Crystal	System	Method	Remark	Segregation energy E_seg (zero: solute substituting in bulk RhAl, negative: bound) [eV]
Ta substituting for Al at the Σ5 (310)[001] symmetric tilt grain boundary in CsCl-type RhAl	substituting for Al 1.9 Å from the boundary plane, one solute atom per 0.84 nm²	DFT (r2SCAN)	not checked against measurements	-0.94
Al-site Cu at the coincidence interface of RhAl(110) on O-terminated α-quartz SiO2(0001)	substitutional at the most loosely packed Al site, 1.25 nm² per solute, 10:6 supercell matching, rotation 0°, in-plane strain in SiO2 of 0.9% and -1.1%	DFT (r2SCAN)	not checked against measurements; an idealized interface, with no sites tried inside the SiO2; the partner has distorted	1.28